DFT results

Calculations on the gas-phase dissociative electron attachment e⁻ + HfCl(NH2)2 → HfCl(NH2) + NH2⁻ with r²SCAN-D4//ωB97X-D3(BJ) (remark: not checked against measurements; the spin-orbit correction may lower a closed shell slightly too much) yield a 0 K thermochemical threshold energy of 4.04 eV.
With r²SCAN-D4//ωB97X-D3(BJ), we obtain for gaseous IrI⁻ (quartet, anion of: iridium monoiodide) (remark: a ground state's spin is unsure) a relative electronic energy of the doublet state (quartet = 0) of 0.19 eV.
With PBEsol, we obtain for wurtzite Ga0.75Sc0.25N doped with 2.08% Lu on the cation sites (zero stress, one Ga35Sc12LuN48 special quasirandom structure (SQS), single-domain) (remark: not checked against measurements) a stiffness tensor element c11 of 281 GPa, a stiffness tensor element c12 of 134 GPa, a stiffness tensor element c13 of 116 GPa, a stiffness tensor element c33 of 247 GPa and a stiffness tensor element c44 of 74 GPa.
With PBEsol, we obtain for Re substituting for Mo at the Σ3 (111)[1-10] symmetric tilt grain boundary in bcc Mo (one Re atom per 0.17 nm² of boundary, pulled along its normal at 0 K with the lateral lattice held, 30-site bicrystal 4.5 Å across at its narrowest with boundaries 14 Å apart, strain counted from the clean bicrystal's length, tension positive) a normal component of stress at 0% extension of -0.2 GPa, a normal component of stress at 3% extension of 10.2 GPa, a normal component of stress at 6% extension of 18.7 GPa, a normal component of stress at 9% extension of 25.4 GPa, a normal component of stress at 12% extension of 30.8 GPa and a normal component of stress at 15% extension of 34.9 GPa.